Calculated properties

Compound	Functional	Y-Br distance to the leaving ligand in the reactant [Å]	Total Wiberg-Mayer bond order to the leaving ligand	Relaxed force constant of the bond that breaks [N/m]	Bader charge on the leaving ligand in the reactant [e]	Electronic dissociation energy to unrelaxed fragments [kJ/mol]
gas-phase reaction YBr2 → YBr + Br	PBE0-D3(BJ)	2.569	1.03	164	-0.72	447